Computed values

r2SCAN meta-GGA predicts that a neutral oxygen-site vacancy (next to 3 Ga and 1 Sc) in Ga2Sc2SiO8 in C2/m, #12 (relative to the pure elements, supercell of 39 atoms) (remark: doubtful: it includes the strain energy of another functional's geometry) has a defect formation energy of 5.28 eV. PBE+D3(BJ) predicts that a neutral nitrogen-site vacancy (site 8 of 8) in Sn2GeSi3N8 in Pm, #6 (relative to the pure elements, supercell of 28 atoms) (remark: doubtful: it includes the strain energy of another functional's geometry) has a defect formation energy of 4.87 eV.